A (100) film of LaNi2Si2 (about 8 Å thick (on the ordered crystal's own axes), with Ca for the outermost La) was studied in PBEsol, where its work function equals 4.1 eV.
The (110) surface of Ti2CN (P4/mmm) (8.5 Å film) was studied in PBEsol, where its calculated band gap equals 0.0 eV.
A (0 1 0) slab of silicon(IV) oxide (Pna2_1, orthorhombic) (14.2 Å film) was studied in PET-OMat-S+D3(BJ) (machine-learned potential), where its surface energy per unit area equals 2.1 J/m². Experiment gives SiO2 (phase not stated) a mean surface energy of 0.287 J/m².
Within PBE, InGaScAlO6 (Cm) is found to have an energy of mixing ΔE_mix (reference states: InGaAl2O6 and InGaSc2O6, both in space group Cm) of -47.83 meV/atom.
Within PBEsol, Cd substituting for Al (Cd_Al) in GaAlN2 (C222, orthorhombic) (under -1.5% of biaxial strain in the (110) plane ({100} on the underlying cubic axes), 1 in 8) (remark: doubtful: the moment doesn't fit the electron count, so bands are partly filled on this k-mesh) is found to have a net magnetic moment of the simulation cell (spin only) of 0.587 μB and a maximum local spin moment of 0.066 μB.
Cl substituting for O (Cl_O) (next to 2 Zn) in Sn3ZnO4 (Pmm2, orthorhombic) (1 in 16) was studied in LDA (remark: doubtful: it includes the strain energy of another functional's geometry), where its ΔE_sub equals 2.1 eV.
Within HSE06@PBE, a (1 1 0) slab of chalcopyrite zinc silicon diphosphide (5.7 Å film) is found to have an electron affinity of 5.0 eV.
Within PBE+D3(BJ), HfPtSe4 (C2/m) is found to have a heat of formation of -0.8 eV per atom.
Within LDA, Ga substituting for Al (Ga_Al) (site 2 of 3) in MoAl5 (P6_322, hexagonal) (1 in 30) is found to have a DOS near EF (about ±0.4 eV) of 0.203 states/eV per atom.
Cd substituting for In (site 1 of 2) in InGaAlN3 (P3m1) (1 in 6) was studied in SevenNet-0 (machine-learned potential), where its ΔE_sub equals 1.6 eV.
Within PBEsol, Si substituting for C (Si_C) (site 2 of 3) in Ta4NbC5 (R-3m, rhombohedral) (1 in 20) is found to have a cell parameter a of 3.169 Å, a c lattice constant of 38.81 Å, a ⟨d⟩ from the doped site to its 6 NNs of 2.412 Å and a change in cell volume per atom of 2.528 %.
Within PET-MAD-S 1.6 (machine-learned potential), a (1 0 0) slab of orthorhombic platinum monogermanide (8.6 Å film) is found to have a surface energy per unit area of 1.3 J/m².